WC predicts that NaNb4O5F (space group P4/mmm, tetragonal) (-1% biaxial strain in the (001) plane) has a density of states within about 0.4 eV of the Fermi level of 0.240 states/eV per atom.

PBEsol gives Co6PtPd (space group P4/mmm, tetragonal) a density of 11.68 g/cm³, a mean distance to the nearest neighbour of 2.540 Å, a lattice constant a of 3.599 Å, a lattice constant c of 7.189 Å and a mean distance from the Pd site to its 12 nearest neighbours of 2.540 Å.